Simulation summary

r2SCAN+rVV10 predicts that Hg<sub>3</sub>GaI (P1, no. 1) has a Hg 5d PDOS at E<sub>F</sub> (states/eV/Hg atom) of 0.007, a Ga 4s PDOS at E<sub>F</sub> (states/eV/Ga atom) of 0.11, a Ga 4p PDOS at E<sub>F</sub> (states/eV/Ga atom) of 0.28 and an I 5p PDOS at E<sub>F</sub> (states/eV/I atom) of 0.083.